A Cd substitutional on Ga in cubic ordered Ga0.875Al0.125As [F-43m] (site 24g of an ordered alloy, 4 As neighbours, ⟨d⟩ = 2.46 Å) was studied in DFT-HSE06, where its nearest-neighbor Cd-As distance (charge state -1) equals 2.57 Å and its magnitude of the Cd displacement from its lattice site for defect charge -1 equals 0.03 Å.